| Crystal | Symmetry | System | Theory | Remark | Principal ²⁷Al hyperfine coupling of smallest magnitude [MHz] | Intermediate-magnitude principal value of the ²⁷Al hyperfine tensor [MHz] | Aluminum-27 A-tensor principal value with the largest magnitude [MHz] |
|---|---|---|---|---|---|---|---|
| α-Al2O3 | R-3c | C on Al's site next to a vacancy of Al, charge +3, spin 5/2, about C1 symmetry, nucleus: Al with 6 O at 1.91 to 1.93 Å, part of the defect, 3.69 Å from the atom with the most spin | HSE06 | the isotropic part lacks core polarization | 0.09 | -0.49 | -0.50 |
| AlN (aluminium nitride) | - | V(N), charge -2, spin 1/2, about Cs symmetry, nucleus: Al with 3 N at 2.02 to 2.04 Å, with the most spin | HSE06 | the isotropic part lacks core polarization | -4.24 | 22.7 | -35.7 |
| cubic diamond (carbon) | - | Al(C), charge +1, spin 1, about C3v symmetry, nucleus: Al with 4 C at 1.76 to 1.81 Å, part of the defect, 1.81 Å from the atom with the most spin | HSE06 | probably depends on the cell's size; the isotropic part lacks core polarization | -31.4 | -31.4 | -66.5 |